According to HSE06 ΔSCF, a Ge atom (bonded to 2 Si at 2.41 to 2.49 Å and 1 Ge at 2.47 Å; 2.0 Å from the defect's centre; 6.2 Å into the Si0.5Ge0.5 from the interface) at a Ge vacancy (charge -1; spin moment 1 μB; 4.9 Å into the Si0.5Ge0.5 from the interface) in a stack of coherent Si0.5Ge0.5/Si(001) heterostructure with Si0.5Ge0.5 strained to the substrate (remark: atoms' shifts narrowly missed their lab check; one small model of the interface; the mean of any spin-split line) has a Ge 2p XPS peak shift towards higher binding energy from the mean peak position inside defect-free Si0.5Ge0.5 of -0.83 eV.